Calculated properties

## amorphous SiO2 with a free OH surface concentration of 1.4 × 10¹⁴ cm⁻², one impact of a neutral 5 eV O atom, perpendicular impact, aimed 0.34 Å laterally from an O atom 0.6 Å beneath the top and 1.46 Å from a Si atom 1.2 Å beneath the top, 0 K slab, at the instant of greatest force on the projectile
r2SCAN molecular dynamics results
remark: the total energy wasn't well conserved; one trajectory, not a mean; a learned potential made the glass
projectile KE: 1.84 eV

## non-crystalline GeSe2, reaction Ge-Se + HF → Ge-F + H-Se of one molecule with one Ge-Se bond, in the product for a single 2.4 Å bond picked because its product lies low, with 4 Se on the attacked Ge and 2 Ge on the leaving Se at 79° to the bond
r2SCAN+rVV10 results
remark: a learned potential made the glass
interatomic distance from the attacked Ge center to the leaving-group Se: 3.95 Å
distance from the molecule-derived F to the attacked Ge site: 1.77 Å
interatomic distance between the reacting molecule's F and the migrating H: 4.31 Å
distance between the leaving Se and the transferred H: 1.48 Å

## additional potassium atom in the amorphous SnO2 matrix, total charge +1, sample mean over the set of cells
r2SCAN results
remark: a learned potential made the glass
Q_Bader(K) at the saddle point of the migration path: 0.76 e
total magnetic moment at the transition state of migration: 0.0 μ_B
first-neighbor distance of K at the saddle point for migration: 2.30 Å
elastic strain energy of the glass network at the migration transition state: 2.95 eV

## free-standing (101) slab of polar orthorhombic (Pca21) HfO2 with 8 cation layers, polar axis along c, 3 H2O adsorbed on each surface per 36 Å² cell
r2SCAN+rVV10 results
remark: not checked against measurements; it may have no barrier to the lower form; only metastable
percentage change from bulk in the separation of cation layers 7 and 8 (labelled from the positively polarised face): 3.6 %

## HZO (Pc), N at the O position complexed with Y at the Zr position, polar orthorhombic phase, Hf and Zr in alternate (001) planes, charge +3, spin 1/2, on the O site with 1 Hf and 2 Zr at a mean 2.11 Å, about C1 symmetry, nucleus: O with 1 N at 1.35 Å, 1 Zr at 2.24 Å, 1 Hf at 2.30 Å and 1 Y at 2.45 Å, 1.35 Å from the atom with the most spin
HSE06 results
¹⁷O Fermi contact term: -16.8 MHz
anisotropic ¹⁷O hyperfine coupling constant b (A∥ = a + 2b): -24.3 MHz
C_Q(¹⁷O): -12.3 MHz
asymmetry parameter of the electric-field-gradient (EFG) tensor: 0.18
local spin population from Voronoi analysis: 0.129 electrons
PAW-sphere s spin population of the atom: 0.002 electrons

## a 4-layer stack of GaS in AbbA BaaB AbbA BaaB stacking, sites lettered from the bottom, anions in capitals
HSE06-D3(BJ) on r2SCAN+rVV10 geometries results
remark: not checked against measurements
electrostatic potential of the top vacuum region relative to the bottom one: 0.0 mV
2D sheet polarization normal to the plane (positive toward the top): 0.000 pC/m

## interstitial O near the interface of SiO2 on Si3N4, 0.5 Å into the amorphous SiO2 from interface 2, bonded to 2 Si at charge +2, bonded to 2 Si at charge -2, Fermi level at the VBM of amorphous Si3N4, against O2 molecules
r2SCAN results
remark: one site in one model; includes a wider rearrangement of the stack; not checked against measurements
ΔE_f, charge state +1: -0.37 eV
ΔE_f, charge state 0: 0.23 eV

## free-standing (001) slab of polar orthorhombic (Pca21) Hf0.5Zr0.5O2 with 6 cation layers, polarization parallel to c, Hf and Zr on alternate planes, 1×2 cell, 2 × (OH⁻ added at the polarization's positive face, H⁺ added at its negative face), 2 Sm substituting Hf and 1 O vacancy per 53 Å² cell, dopants in the middle layers of the film
r2SCAN on r2SCAN+rVV10 geometries results
remark: not checked against measurements; the doped film is only metastable; includes a rearrangement of a face
Sm incorporation energy from bixbyite Sm2O3 with monoclinic HfO2 formed: -0.048 eV per Sm

## splitting of surface-bound HCOOH into surface-bound CHOH and O on the iridium (211) surface already carrying 1.6 cyclopentadienyl ligands per square nanometer, A = 1.82 nm²
r2SCAN+rVV10//rev-vdW-DF2 results
remark: the same calculation in rev-vdW-DF2 missed its lab check on clean surfaces' barriers
forward activation barrier from the adsorbed reactant: 0.70 eV
reverse reaction barrier with respect to separately adsorbed products: 1.39 eV

## H_i defect in amorphous In-Sn oxide, cation ratio In:Sn = 5:1, q = +1, H attached to an O that binds In at 2.08 Å and 2.15 Å, with the second-nearest O 1.59 Å from H
r2SCAN results
remark: a learned potential made the glass; this method's wavenumbers just missed their lab check
harmonic ν(O-H): 2937 1/cm
length of the O–H bond: 1.004 Å
q_Bader(H): 0.61 e

## InGaZnO4:Tl (R3m) at a doping concentration of 7.7×10²⁰ cm⁻³ (6.25% of Zn replaced), crystal with separate Ga and Zn layers, neutral dopants in a periodic supercell, undoped r2SCAN lattice parameters, without SOC
TASK on r2SCAN geometries results
remark: not checked against measurements; its carriers are neither clearly free nor bound
change in VBM energy due to doping, with the host atom cores as reference: -0.038 eV
remaining spectral weight at the top of the valence band: 95 %
VBM weight on Tl: 0.4 %
E_C(doped) − E_C(undoped) with the host cores aligned: -0.280 eV
spectral weight P_Km(k) of the conduction band edge state: 86 %
atom-projected weight of Tl at the conduction band edge E_C: 13 %

## HF attack on a Si(OH)2F-OSiH3 cluster representing SiO2 with Si–O bond rupture in aqueous medium, microsolvated with 1 extra H2O, 1 mol·L⁻¹ etchant, associative (via adduct)
DLPNO-CCSD(T)/CBS//B3LYP-D4 plus ωB97M-V/SMD solvation results
remark: this method missed its lab check
complexation free energy at 25 °C (reactant complex minus separated reactants): 23.1 kJ mol⁻¹
Gibbs free energy of the first transition state (Si-F bond formation and 2 H transfers) relative to the separated reactants at 25 °C: 65.8 kJ mol⁻¹
Gibbs free energy of the first intermediate (adduct) relative to the separated reactants at 25 °C: 20.4 kJ mol⁻¹
ΔG(TS2, 2 H transfers) vs. separated reactants at 25 °C: 65.2 kJ mol⁻¹
Gibbs free energy of the second intermediate (adduct) relative to the separated reactants at 25 °C: 38.1 kJ mol⁻¹
free energy of the product complex with respect to the isolated reactants at 25 °C: 9.9 kJ mol⁻¹

## zinc oxide, N interstitial, charge 0, spin 1/2, about Cs symmetry, nucleus: O with 4 Zn at 1.96 to 1.97 Å, 3.21 Å from the atom with the most spin, mean of 2 alike
HSE06 results
remark: the sign means little, as η is near 1
C_Q(¹⁷O): 0.70 MHz
asymmetry parameter of the electric-field-gradient (EFG) tensor: 0.93

## molybdenum (Im-3m), decohesion at a (100) layer of gallium atoms substituting for molybdenum, Ga areal density 2.52 nm⁻², i.e. 1 per 4 in-plane primitive cells, uncharged cell, interlayer spacing 1.58 Å at the cut
r2SCAN results
remark: r2SCAN probably overstates the clean faces' magnetism
rigid separation energy in the large-separation limit: 6.739 J/m^2

## gallium arsenide, antisite Ga on the As sublattice complexed with Si at the As position, charge 0, spin 1/2, about C1 symmetry, nucleus: Ga with 3 As at 2.42 to 2.49 Å and 1 Ga at 2.50 Å, 2.5 Å from the atom with the most spin
r2SCAN on HSE06 geometries results
remark: sensitive to the k-mesh; the isotropic part lacks core polarization; in a test radical the isotropic part was over 25% off the all-electron value
isotropic hyperfine parameter a(⁶⁹Ga): 150 MHz
anisotropic part (A∥ − a_iso)/2 of the ⁶⁹Ga hyperfine interaction: 30.9 MHz

## SiBr3Cl(ads) on the mixed Sc–Si termination of ScSi(010) (unit cell edges c < a < b)
rev-vdW-DF2 results
remark: this method missed its lab check
adsorption energy E_ads (negative = bound): -3.23 eV
formation energy (gas-phase reference states: HCl, SiH4, HBr, H2): -6.26 eV